First-principles data

Task: estimate the r²SCAN+rVV10 with HSE06 band edges result for I4/mmm La2O2Te(101) on P63/mmc MoTe2(0001).
Answer: valence offset (film less substrate) 0.657 eV and conduction offset (film less substrate) 2.07 eV

Task: estimate the HSE06 + SOC result for the ZnSSe (Se fraction 0.875)/ZnSSe (Se fraction 0.75) heterojunction on ZnS$_{0.875}$Se$_{0.125}$(001).
Answer: electron barrier from the first layer into the second 0.0147 eV, hole barrier from the first layer into the second 0.0904 eV, calculated first layer's gap 2.41 eV and calculated second layer's gap 2.51 eV

Q: What does DFT (r2SCAN) give for B$_3$C$_2$Nb$_4$ (Cmcm)?
A: The magnetic moment is 0.00 μB per atom.

Task: estimate the DFT (r2SCAN) result for N$_4$Sc$_3$Ti (Cmmm).
Answer: magnetic moment 0.00 μB per atom

Task: estimate the r²SCAN with HSE06 band edges result for the CdSe(000$\bar{1}$)/Cu interface (remark: this method failed a lab check: a barrier's change between two contacts on one III–V crystal; this method failed a lab check: a barrier's change between two nitrides or other such compounds on Si or Ge).
Answer: electron barrier -0.148 eV and hole barrier 1.56 eV
As measured, Cu on CdSe has a Schottky barrier for electrons of 0.33 eV (300 K, n-type, highest reported value).

Q: What does r²SCAN+rVV10 give for tetragonal TiSb$_2$(101)/perovskite CaSnO$_3$(100)?
A: The shortest distance across is 1.83 Å and the interface dipole is 0.218 eV.

Q: What does r²SCAN+rVV10 give for antiperovskite K$_3$OI(100)/trigonal CaCd$_2$As$_2$(0001)?
A: The work of separation is 1.02 J/m², the shortest distance across is 2.21 Å and the interface dipole is -2.32 eV.

Task: estimate the r²SCAN+rVV10 result for cementite-type Cr$_3$C(011)/orthorhombic MgSiN$_2$(010), coincidence cell 3.
Answer: shortest distance across 1.92 Å and interface dipole 1.20 eV

Task: estimate the r²SCAN+rVV10 result for tetragonal RbAgO(110)/tetragonal YPO$_4$(100).
Answer: work of separation 0.527 J/m², shortest distance across 2.66 Å and interface dipole -2.49 eV

Task: estimate the r²SCAN+rVV10 result for fcc Ag(100)/CaFe2O4-type SrIn$_2$O$_4$(100) (remark: this method failed a lab check: work of separation).
Answer: work of separation 1.58 J/m²

Task: estimate the r²SCAN+rVV10 result for cubic Fe(110)/orthorhombic CaZrO$_3$(001), coincidence cell 2.
Answer: shortest distance across 2.03 Å and interface dipole 2.45 eV

Q: What does HSE06 + SOC give for the AlGaN (Al fraction 0.1875)/AlN heterojunction on In$_{0.125}$Al$_{0.875}$N(10$\bar{1}$0) (remark: this method failed a lab check: barrier for holes)?
A: The hole barrier from the first layer into the second is 0.734 eV.

Q: What does DFT (r2SCAN) give for Sc3FeC4 (Immm)?
A: The magnetic moment is 0.06 μB per atom.

Q: What does r²SCAN+rVV10 give for hexagonal MoSe$_2$(0001)/trigonal MgAl$_2$C$_2$(0001)?
A: The work of separation is 0.726 J/m², the shortest distance across is 2.68 Å and the interface dipole is 0.445 eV.

Task: estimate the r²SCAN+rVV10 result for cubic ZrO$_2$(111)/orthorhombic InI(001).
Answer: work of separation 0.433 J/m², shortest distance across 2.32 Å and interface dipole -0.243 eV

Task: estimate the r²SCAN+rVV10 result for rock-salt LaBi(100)/hexagonal GaS(0001).
Answer: shortest distance across 3.39 Å and interface dipole -0.171 eV

Task: estimate the r²SCAN+rVV10 result for cubic GaP(111)A/hexagonal PbI$_2$(0001) [4H polytype], coincidence cell 2.
Answer: shortest distance across 2.59 Å

Task: estimate the r²SCAN+rVV10 result for cubic GeTe(100)/cubic InP(100), coincidence cell 2.
Answer: shortest distance across 2.38 Å and interface dipole -1.56 eV

Task: estimate the r²SCAN+rVV10 result for Fm-3m Ag(110) on P42/nmc HfO2(100), fit 2.
Answer: shortest distance across 2.38 Å and interface dipole 0.728 eV

Task: estimate the r²SCAN+rVV10 result for P213 RhSi(100) on I4/mmm Ba2ZrO4(001) (remark: this method failed a lab check: work of separation).
Answer: work of separation 1.00 J/m²

Q: What does r²SCAN+rVV10 give for AlB2-type YSi$_2$(10$\bar{1}$0)/X$_1$-La$_2$SiO$_5$(010), coincidence cell 2 (remark: this method failed a lab check: work of separation)?
A: The work of separation is 0.707 J/m².

Q: What does r²SCAN+rVV10 give for monoclinic TaSb$_2$(001)/cubic TaN(100)?
A: The work of separation is 2.38 J/m², the shortest distance across is 2.10 Å and the contact potential is 0.591 eV.

Q: What does r²SCAN+rVV10 with HSE06 band edges give for C2/c LaNbO4(110) on C2/c BiVO4(11-1)?
A: The valence offset (film less substrate) is -0.855 eV and the conduction offset (film less substrate) is 1.27 eV.

Q: What does r²SCAN+rVV10 give for orthorhombic Rb$_2$PtS$_2$(001)/cubic ZnS(110)?
A: The work of separation is 0.250 J/m², the shortest distance across is 3.35 Å and the interface dipole is -1.32 eV.